With r2SCAN+rVV10, we obtain for a free-standing (100) film of 4 cation layers cut from tetragonal (P42/nmc) Hf0.5Zr0.5O2 (indexed on a 3.6 × 3.6 × 5.2 Å cell, Hf and Zr in alternate planes, bare) (remark: not checked against measurements; the film left that phase as it relaxed, and what it became depends on the search) a spacing between cation layers 1 and 2 (counted from the surface, mean of both faces) of 1.113 Å and a spacing between cation layers 2 and 3 (counted from the surface, mean of both faces) of 2.613 Å.

Calculations on a free-standing (100) film of 6 cation layers cut from monoclinic (P21/c) ZrO2 (at -1.5% biaxial strain, bare) with r2SCAN+rVV10 (remark: not checked against measurements) yield a spacing between cation layers 1 and 2 (counted from the surface, mean of both faces) of 2.255 Å, a spacing between cation layers 2 and 3 (counted from the surface, mean of both faces) of 2.829 Å and a spacing between cation layers 3 and 4 (counted from the surface, mean of both faces) of 2.292 Å.

With r2SCAN+rVV10, we obtain for a c-HfO₂ (111) slab in vacuum (Fm-3m, 8 cation layers) (bare slab, symmetry preserved) (remark: not checked against measurements; keeps its phase only while its symmetry is held) a spacing between cation layers 1 and 2 (counted from the surface, mean of both faces) of 2.866 Å, a spacing between cation layers 2 and 3 (counted from the surface, mean of both faces) of 2.923 Å, a spacing between cation layers 3 and 4 (counted from the surface, mean of both faces) of 2.912 Å and a spacing between cation layers 4 and 5 (counted from the surface, mean of both faces) of 2.915 Å.